r²SCAN run on Zn2WO5 (P-1) finished: calculated Eg (direct) = 3.55 eV
DD-r²SCANH run on AlPO4 (Pnma) finished: DD-r²SCANH direct–fundamental gap difference Eg,dir − Eg = 0.08 eV
r²SCAN run on Mn2Nb20O17 (I4/mmm) finished: cell volume per atom = 13.2 Å³/atom
r²SCAN run on Hf2SiAs3 (P-4m2) finished: bulk modulus B0 = 124 GPa
r²SCAN run on NaSr3Nb6W3Te3O36 (P-3m1) finished: ρ = 5.47 g cm⁻³, energy relative to the most stable decomposition products = 119 meV per atom, cohesive energy = 5.76 eV per atom, total DOS at the Fermi energy = 0.08 per eV per atom
r²SCAN+U run on CuMoO2 (R-3m) finished: magnetization M = 0.00 μ_B/atom
r²SCAN+U run on SrMnO2(SO4) (P-1) finished: ρ = 3.97 g cm⁻³, energy relative to the most stable decomposition products = 69 meV per atom
r²SCAN run on (20-1)-oriented Li3YCo2Zr2N6 surface (Cm) (remark: may be polar) finished: surface formation energy = 0.87 J m⁻²
r²SCAN+rVV10 run on Li6SbH2I (Fm-3m) finished: E_f = -0.70 eV per atom
r²SCAN+DMFT at 600 K run on Zr2TiN2 (C2/m) finished: proportion of states on the magnetic ions at the poorer edge of the DMFT band gap, defined as 0 if the gap is absent or set by a broad band = 0.00 %
r²SCAN run on In2W2O5 (P-1) finished: E_f = -1.64 eV per atom
r²SCAN+rVV10 run on Ag2Cu2O(SeO4) (P4/mbm) finished: maximum local moment m_max = 0.43 μB, saturation magnetisation μ_0M_s = 0.00 T, absolute value of the spin polarization at EF = 0.00 %, energy of the lowest non-ferromagnetic order relative to the ferromagnetic state = -14 meV per magnetic atom
r²SCAN run on Zr8MnRu3O2 (R-3m) finished: shear modulus = 75 GPa, elastic modulus (E) = 196 GPa
r²SCAN run on NaLaMgWO6 (Pc) finished: ρ = 6.47 g cm⁻³, energy relative to the most stable decomposition products = 31 meV per atom, cohesive energy = 6.05 eV per atom
G0W0@HSE06 with spin-orbit coupling run on AgInGe2As4 (I-4), start: HSE06 finished: energy margin of the topological classification (G0W0) = 0.09 eV, E_inv (G0W0, negative for inverted bands) = 0.09 eV
r²SCAN run on CrNiSi2 (R3) finished: cell volume per atom = 11.6 Å³/atom